tetragonal P42/nmc ZrO₂ with Sc substituting 3.12% of the cation sites and H substituting 1.56% of the anion sites, zero stress, one Zr₃₁ScO₆₃H special quasirandom structure (SQS)
functional: r2SCAN meta-GGA
remark: not checked against measurements
mean high-frequency relative permittivity: 5.08

monoclinic (P21/c) HfO2 with Sr on 6.25% of the cation sites and W on 6.25% of the cation sites, stress-free, one quasi-random Hf28Sr2W2O64 cell
functional: r²SCAN+rVV10
remark: not checked against measurements
mean high-frequency relative permittivity: 4.70

tetragonal (P42/nmc) ZrO2 with Sc on 6.25% of the cation sites and W on 3.12% of the cation sites, stress-free, one quasi-random Zr29Sc2WO64 cell
functional: HSE06 hybrid DFT
remark: not checked against measurements; the cell is held, and may deform if free
mean high-frequency relative permittivity: 4.71

polar orthorhombic (Pca21) HfO2 with Y on 12.5% of the cation sites and W on 6.25% of the cation sites, stress-free, one quasi-random Hf26Y4W2O64 cell
functional: DFT-LDA
remark: not checked against measurements
mean high-frequency relative permittivity: 5.25

polar orthorhombic (Pca21) HfO2 with Y on 6.25% of the cation sites and V on 6.25% of the cation sites, stress-free, one quasi-random Hf28Y2V2O64 cell
functional: DFT-LDA
remark: not checked against measurements
mean high-frequency relative permittivity: 5.46

polar orthorhombic (Pca21) Hf0.5Zr0.5O2 with La on 3.12% of the cation sites and H on 1.56% of the anion sites, stress-free, one quasi-random Zr16Hf15LaO63H cell
functional: DFT (PBEsol)
remark: not checked against measurements
mean high-frequency relative permittivity: 5.34

ZrO₂ with the monoclinic P21/c structure and dual cation substitution by Mg (6.25%) and Mo (6.25%), zero stress, one Zr₂₈Mg₂Mo₂O₆₄ special quasirandom structure (SQS)
functional: DFT-LDA
remark: not checked against measurements
mean high-frequency relative permittivity: 5.52

tetragonal (P42/nmc) ZrO2 with Sc on 6.25% of the cation sites and H on 3.12% of the anion sites, stress-free, one quasi-random Zr30Sc2O62H2 cell
functional: r2SCAN meta-GGA
remark: not checked against measurements
mean high-frequency relative permittivity: 5.07

(La, P)-codoped t-HfO₂ (P42/nmc) with dopants on 6.25% and 6.25% of cation sites, respectively, zero stress, one Hf₂₈La₂P₂O₆₄ special quasirandom structure (SQS)
functional: r2SCAN meta-GGA
remark: not checked against measurements; the tetragonal cell is distorted, and is tetragonal only on average; the cell is held, and may deform if free
mean high-frequency relative permittivity: 4.57

monoclinic ZrO₂, space group P21/c, anion-doped with carbon (1.56% of anion sites) and containing 1.56% compensating oxygen vacancies, variable-cell relaxation to zero stress, Zr₃₂CO₆₂ supercell
functional: HSE06 hybrid DFT
remark: not checked against measurements
mean high-frequency relative permittivity: 4.62

P42/nmc Hf₀.₅Zr₀.₅O₂ with Se replacing 6.25% of the anions, zero stress, one Hf₁₆Zr₁₆O₆₀Se₄ special quasirandom structure (SQS)
functional: DFT (PBEsol)
remark: not checked against measurements; the tetragonal cell is distorted, and is tetragonal only on average
mean high-frequency relative permittivity: 5.96

terbium-doped HfO₂, monoclinic P21/c polymorph, 18.8% cation-site substitution, 4.69% of O sites vacant as compensation, zero stress, one Hf₂₆Tb₆O₆₁ special quasirandom structure (SQS)
functional: HSE06 hybrid DFT
remark: not checked against measurements
mean high-frequency relative permittivity: 4.12

polar orthorhombic (Pca21) HfO2 with Y on 12.5% of the cation sites and compensating vacancies on 3.12% of the O sites, with the dopants filling adjacent cation planes in turn, normal to the polar phase's b axis, stress-free, Hf28Y4O62 cell
functional: DFT-LDA
remark: not checked against measurements
mean high-frequency relative permittivity: 5.01

polar orthorhombic (Pca21) HfO₂ with Sr on 6.25% of the cation sites and Mo on 6.25% of the cation sites, zero stress, one Hf₂₈Sr₂Mo₂O₆₄ special quasirandom structure (SQS)
functional: DFT (PBEsol)
remark: not checked against measurements
mean high-frequency relative permittivity: 5.39

Hf₀.₅Zr₀.₅O₂ with the monoclinic P21/c structure and dual cation substitution by Sr (3.12%) and Ta (6.25%), zero stress, one Zr₁₅Hf₁₄Ta₂SrO₆₄ special quasirandom structure (SQS)
functional: r2SCAN meta-GGA
remark: not checked against measurements
mean high-frequency relative permittivity: 4.73

yttrium and silicon co-doped monoclinic ZrO₂ (P21/c) on 12.5% and 6.25% of cation sites respectively, with 3.12% of O sites vacant for charge compensation, zero stress, one Zr₂₆Y₄Si₂O₆₂ special quasirandom structure (SQS)
functional: r2SCAN meta-GGA
remark: not checked against measurements; the monoclinic phase is strongly distorted
mean high-frequency relative permittivity: 4.51

Ti-doped t-Hf₀.₇₅Zr₀.₂₅O₂ (P42/nmc, 6.25% Ti on cation sites), zero stress, one Hf₂₃Zr₇Ti₂O₆₄ special quasirandom structure (SQS)
functional: r2SCAN meta-GGA
remark: not checked against measurements; the tetragonal cell is distorted, and is tetragonal only on average; the cell is held, and may deform if free
mean high-frequency relative permittivity: 4.87

polar orthorhombic (Pca21) HfO2 with Sr on 3.12% of the cation sites and Mo on 3.12% of the cation sites, stress-free, one quasi-random Hf30SrMoO64 cell
functional: DFT-LDA
remark: not checked against measurements
mean high-frequency relative permittivity: 5.31

polar orthorhombic (Pca21) ZrO₂ with Y on 6.25% of the cation sites and V on 6.25% of the cation sites, zero stress, one Zr₂₈Y₂V₂O₆₄ special quasirandom structure (SQS)
functional: DFT (PBEsol)
remark: not checked against measurements
mean high-frequency relative permittivity: 5.65

aluminum and gadolinium co-doped monoclinic HfO₂ (P21/c) on 6.25% and 6.25% of cation sites respectively, with 3.12% of O sites vacant for charge compensation, zero stress, one Hf₂₈Al₂Gd₂O₆₂ special quasirandom structure (SQS)
functional: DFT (PBEsol)
remark: not checked against measurements
mean high-frequency relative permittivity: 4.77

(Ba, W)-codoped t-HfO₂ (P42/nmc) with dopants on 3.12% and 3.12% of cation sites, respectively, zero stress, one Hf₃₀BaWO₆₄ special quasirandom structure (SQS)
functional: r²SCAN+rVV10
remark: not checked against measurements; the tetragonal cell is distorted, and is tetragonal only on average
mean high-frequency relative permittivity: 4.78

vacancy-compensated Mg-doped Pca2₁ Hf₀.₇₅Zr₀.₂₅O₂, Mg on 3.12% of cation sites and vacancies on 1.56% of O sites, zero stress, one Hf₂₃Zr₈MgO₆₃ special quasirandom structure (SQS)
functional: r2SCAN meta-GGA
remark: not checked against measurements
mean high-frequency relative permittivity: 4.72

vacancy-compensated Ca-doped Pca2₁ Hf₀.₇₅Zr₀.₂₅O₂, Ca on 6.25% of cation sites and vacancies on 3.12% of O sites, zero stress, one Hf₂₃Zr₇Ca₂O₆₂ special quasirandom structure (SQS)
functional: DFT (PBEsol)
remark: not checked against measurements
mean high-frequency relative permittivity: 5.08

monoclinic (P21/c) Hf0.5Zr0.5O2 with La on 6.25% of the cation sites, Y on 6.25% of the cation sites and compensating vacancies on 3.12% of the O sites, stress-free, one quasi-random Hf14Zr14La2Y2O62 cell
functional: HSE06 hybrid DFT
remark: not checked against measurements
mean high-frequency relative permittivity: 4.30